Formula, Space group, System, Functional, Remark, Result
β-Si3N4(0001) with 6.0 NH2 and 6.0 NH per nm², -, "reaction N-H* + B(OMe)3 → N-B(OMe)2* + MeOH (first ligand exchange), 1.50 nm² cell", r²SCAN+rVV10, -, "slab HOMO energy vs. vacuum after reaction (any gas-phase product removed) -4.36 eV; slab LUMO energy relative to vacuum after the reaction step (any gaseous product removed) -0.59 eV; post-step minus pre-step surface dipole moment per cell (outward positive, any released gas excluded) -0.10 e Å"
baddeleyite (O2Zr), -, "nearest-neighbor Cl_{O}–C_{O} pair, charge -2, spin 1/2, on the O site with 4 Zr at a mean 2.21 Å and the O site with 3 Zr at a mean 2.09 Å, about C1 symmetry, nucleus: Zr with 7 O at 2.06 to 2.29 Å, 5.55 Å from the atom with the most spin", HSE06, "hardly checked against measurements for such a metal; much of the isotropic part may be the PAW potential's error; the isotropic part is numerically unsure by about 3 MHz; the orbital term is left out, and may be large; the isotropic part lacks core polarization", ⁹¹Zr isotropic hyperfine coupling constant -5.29 MHz
Hf substituting for Zn at the 180° domain wall on (21-30) in wurtzite ZnO, -, "kinked IDB*, kink spacing 2½ cells, migrating by kink motion, charge state +2, one defect per 89 Å² of wall", PBEsol on r²SCAN+rVV10 geometries, "not checked against measurements; uncorrected for its images' field, which can attract the wall", domain-wall binding energy of the defect (positive = bound) 0.288 eV; magnitude of the defect energy difference between the two domains 0.001 eV
bare Pd(111), -, "ordered monolayer of the carboxylic acid C11H5F17O2 (R-COOH → RCOO* + ½ H2, R = 1H,1H,2H,2H-perfluorodecyl), 2.54 molecules per nm², 1 per cell", r²SCAN+rVV10 on rev-vdW-DF2 geometries, not checked against measurements; r2SCAN+rVV10's magnetism here may be an artefact, surface work function prior to functionalisation 5.34 eV
rearranged model of free-OH-bearing amorphous SiO2 with HCl adsorbed at an areal density of 2.8 nm⁻², -, 1.45 nm² surface cell, RPBE//r²SCAN+rVV10, "a rebuilt layer, which a real surface needn't reach; one patch of a glass that a learned potential made", "change in the vacuum level from the unmodified surface, with potentials aligned deep in the slab 0.33 eV"
gallium nitride GaN, -, "nearest-neighbor F_{i}–Mg_{Ga} pair, charge -1, spin 1/2, about Cs symmetry, nucleus: Ga with 4 N at 1.95 to 1.96 Å, 1.95 Å from the atom with the most spin, mean of 2 alike", r²SCAN on HSE06 geometries, -, ⁶⁹Ga nuclear quadrupole coupling eQV_zz/h 18.1 MHz; ∫(ρ↑ − ρ↓) dV over the atom's Voronoi cell -0.008 electrons
"Ge(111), with one H on each top Ge atom, after adsorbing 0.8 O per nm²", -, "reaction O(g) → O(surface), 1.25 nm² cell", r²SCAN+rVV10, this method missed its lab check on metals, mean energy of reaction for building up this coverage from zero -5.36 eV
Ga-Zn-O in the amorphous phase (Ga:Zn at. ratio 1:5), -, "O atom (bonded to 4 Zn; 3.55 Å from the defect) at interstitial H (charge +1; as a hydroxyl; nearest metals Zn at 2.4 Å, Zn at 2.5 Å, Zn at 2.5 Å, Zn at 2.6 Å and Zn at 2.8 Å)", r²SCAN, "such values missed their lab check; a learned potential made the glass; includes a lasting rearrangement of the glass; the sign means little, as η is near 1", C_Q (e²qQ/h) of ¹⁷O 2.45 MHz; η (EFG) 0.99
Cu(Me-amd) adsorbed on Al-terminated θ-CuAl2(001) precovered with 15.7 Al per nm², -, "1.46 nm² cell, Me-amd: N,N'-dimethylacetamidinate", RPBE//rev-vdW-DF2, the same calculation in rev-vdW-DF2 missed its lab check on clean surfaces; the surface itself rearranges; an adsorbed state may be short-lived, binding energy to the surface (negative if bound) -3.61 eV
the reaction Ni(CO)4* → Ni(CO)3* + CO* on Al/Ni-terminated NiAl(110) precovered with 4.3 CO per nm², -, 0.94 nm² cell, r²SCAN+rVV10//rev-vdW-DF2, the same calculation in rev-vdW-DF2 missed its lab check on clean surfaces' barriers; any barrier to entering the layer is left out, E_TS relative to the gas-phase reactant -1.84 eV
isolated Pb adatom on Cl-terminated Si(100)-(2×1) (one Cl per dimer atom), -, -, r²SCAN+rVV10, may depend on the cell and k-mesh, "minimum adatom–Cl distance at the TS of the lowest-barrier hop 2.76 angstrom; saddle-point height over the outermost atom of the clean surface, lowest-energy hopping path 1.55 angstrom; Bader charge at the saddle point for the most favorable hop 0.70 e; abs(m_s) of the adatom from Hirshfeld partitioning, saddle point of the lowest-barrier hop 0.88 μB"
HfZrO4, Pc, "Mg on Hf's site next to a vacancy of O, polar orthorhombic phase, Hf and Zr in alternate (001) planes, charge -1, spin 1/2, on the O site with 2 Hf and 1 Zr at a mean 2.11 Å, about C1 symmetry, nucleus: O with 2 Hf at 2.09 to 2.33 Å and 2 Zr at 2.16 to 2.23 Å, 2.23 Å from the atom with the most spin", HSE06, -, isotropic ¹⁷O HFCC -13.7 MHz; ¹⁷O anisotropic hfi parameter (A∥ − a)/2 -4.29 MHz; ¹⁷O quadrupolar coupling constant C_Q -1.05 MHz; quadrupole asymmetry parameter 0.88; ∫(ρ↑ − ρ↓) dV over the atom's Voronoi cell 0.072 electrons; net s-electron spin within the atom's projector augmented-wave sphere 0.002 electrons
the first transition state in the aqueous cleavage of the Ga-N bond of Ga(OH)F(H2O)-NHGa(OH)2(H2O) (a cluster model of GaN) by HCl, -, "3 further explicit waters, etchant at 1 mol/L, its parts already together, a path on which the metal first binds the new group; at this point: Ga-Cl forms", ωB97M-V/SMD//B3LYP-D4, -, Ga-N WBO (bond to leaving group) 0.55; IAO partial charge of the central Ga 1.35 e; IAO partial charge of the leaving nitrogen atom -0.96 e; forming-bond Ga–Cl Wiberg index 0.21
TiO2, P42/mnm, "(111) surface, rutile-type structure, 15.3 Å slab, with a stepped cut in a cell of 5.46 × 10.69 Å at 102°, for the O atom 0.09 Å below the outermost atom", r²SCAN, "may depend on the slab's thickness; the clean faces are a reconstruction, which may need heat to form", Bader charge -1.05 e; closest O-Ti contact 1.79 angstrom
dissociation of adsorbed CH3OH into adsorbed CH2OH and H on N(CH3)2-precovered Mo(321) (3.6 N(CH3)2 per nm²), -, surface cell area 1.11 nm², r²SCAN+rVV10//rev-vdW-DF2, not checked against measurements, ΔE_r (each adsorbed species calculated separately) -0.38 eV
zinc oxide ZnO, -, "nearest-neighbor V_{O}–Ag_{Zn} pair, M_tot = 0 μ_B at q = +1, M_tot = 1 μ_B at q = 0", r²SCAN + one-dimensional multiphonon theory with HSE06 coupling, "one charge is never the lowest (negative U); near or past the s-wave limit, so it only shows fast capture; such values missed their lab check badly, and real capture can be far faster", "direct non-radiative multiphonon capture cross-section for electrons at 300 K, defect initially in charge state +1 1.1e-12 cm²"